Computed values

Q: What does DFT (PBEsol) give for Ge4C [C2/m]?
A: The average C-site bond length (4 nearest neighbors) is 2.068 Å.

Q: What does DFT (PBEsol) give for CSi3 [Pm]?
A: The average C-site bond length (4 nearest neighbors) is 1.910 Å.

Q: What does DFT (PBEsol) give for Lu2C2O7 [C2/m]?
A: The average C-site bond length (4 nearest neighbors) is 1.405 Å.

Q: What does DFT (PBEsol) give for SnC8Si [Cm]?
A: The average C-site bond length (4 nearest neighbors) is 1.710 Å.

Task: estimate the DFT (PBEsol) result for SnCO4 [C2/m].
Answer: average C-site bond length (4 nearest neighbors) 1.386 Å

Task: estimate the DFT (PBEsol) result for GeC3O8 [C2].
Answer: average C-site bond length (4 nearest neighbors) 1.400 Å

Q: What does DFT (PBEsol) give for SnGeC3 [Cm]?
A: The average C-site bond length (4 nearest neighbors) is 1.902 Å.